Calculated properties

## CoGe2IrV2 (#6), Pd-on-Ir substitution (site 3 of 4), 1 in 8
vdW-DF2 results
remark: doubtful: it includes the strain energy of another functional's geometry
substitution energy: 1.18 eV

## CuSeTe (#198), (001) slab, 9.4 Å film
hybrid DFT (HSE06) results
work function: 5.27 eV

## ordered NaCl0.8Br0.2 (#12), (110) slab, 11.4 Å film
r2SCAN+D4 results
surface energy: 0.48 J/m²

## Al4Cu2Ir2Ru (#119), (100) slab, 8.1 Å film
optB88-vdW results
remark: doubtful: it includes the strain energy of another functional's geometry
surface energy: 0.53 J/m²

## LiIn5S4Se4 (P-42m)
SCAN+rVV10 results
electron effective mass: 0.19 electron masses

## ordered GaAs0.8Sb0.2 (#119), (100) slab, 4.1 Å film
SevenNet-0 (machine-learned potential) results
surface energy: 0.38 J/m²

## CrMnPd6 (#123), Zn-on-Mn substitution, 1 in 4
DFT (PBEsol) results
density of states within about 0.4 eV of the Fermi level: 1.132 states/eV per atom
spin polarisation near the Fermi level: 35.62 %
net spin moment of the cell: 22.05 μB
largest spin moment on one atom: 3.900 μB

## O8Sr2Ti3 (#12), Sc-on-Ti substitution (site 2 of 2), 1 in 6
r2SCAN-L results
remark: doubtful: it includes the strain energy of another functional's geometry
substitution energy: 1.64 eV

## Ge6SSe3Te2 (#156), neutral S on the Se site (site 2 of 3), 36-atom cell
hybrid DFT (HSE06) results
computed widest gap near the Fermi level: 0.704 eV
computed gap between filled and empty levels: 0.704 eV

## Hf2S (#194), Mn-on-Hf substitution, 1 in 16
r2SCAN+rVV10 results
density of states within about 0.4 eV of the Fermi level: 0.328 states/eV per atom
spin polarisation near the Fermi level: 3.22 %
net spin moment of the cell: 4.48 μB
largest spin moment on one atom: 4.125 μB

## Ca2Sb2O7 (Fd-3m), neutral Ca vacancy, 44-atom cell
DFT (r2SCAN) results
net spin moment of the cell: 2 μB
largest spin moment on one atom: 0.874 μB

## Au2Cu (#189)
DFT (r2SCAN) results
density of states within about 0.2 eV of the Fermi level: 0.272 states/eV per atom

## GePtRu3Si3 (#99)
DFT (PBEsol) results
remark: without LO-TO splitting
highest zone-center phonon: 428 cm⁻¹

## HfNiSi (#166), Zr-on-Hf substitution (10-fold site), 25% Zr
r2SCAN0+SOC results
remark: doubtful
computed widest gap near the Fermi level: 1.210 eV
computed gap between filled and empty levels: 1.210 eV

## AsCo2Te2 (#194), sheet, 4 layers
HSE03 results
remark: doubtful
work function: 4.99 eV

## Ba2C2Cl (#15)
DFT (PBEsol) results
formation energy: -0.79 eV per atom

## As2GaIn6P5 (#8), neutral As on the P site (site 4 of 5), 42-atom cell
DFT (PBEsol) results
computed gap between filled and empty levels: 0.000 eV

## HfMo3Si3V2 (#38)
DFT (r2SCAN) results
density: 8.121 g/cm³
mean distance to the nearest neighbour: 2.511 Å
lattice constant a: 3.248 Å
lattice constant b: 11.99 Å
lattice constant c: 6.850 Å
mean distance from Hf to its 11 nearest neighbours: 2.830 Å

## Fe3O4 (#38)
DFT (PBEsol) results
remark: doubtful: it relaxed to a cell whose proportions differ from the given one's by over 8%
density of states within about 0.4 eV of the Fermi level: 0.545 states/eV per atom
largest spin moment on one atom: 3.474 μB
experiment: Fe3O4 (Fd-3m): ordered moment = 3.82 μB (for Fe, A site, polarized neutron diffraction)

## SnGeSiO6 (P312), (11-20) surface, 7.2 Å film
r2SCAN-L results
remark: doubtful: the cells may differ in a second way, such as a distortion that only some of them made, so their differences needn't come from the stated change
ionization energy: 7.58 eV

## TaNbRu4Rh2 (P4/mmm), Ti substituting for Nb, 1 in 4
DFT (r2SCAN) results
density of states within about 0.4 eV of the Fermi level: 0.938 states/eV per atom

## ordered MoS0.5Te1.5 (#12), sheet, 1 layer
rVV10 results
remark: doubtful
ionization energy: 5.33 eV

## Rh3Cu4 (I4/mmm), (110) surface, 7.5 Å film
DFT (r2SCAN) results
work function: 4.90 eV

## TcCl3 (R-3m), Fe substituting for Tc, 1 in 6
HSE06+D3(BJ) results
remark: doubtful
net spin moment of the cell: 1 μB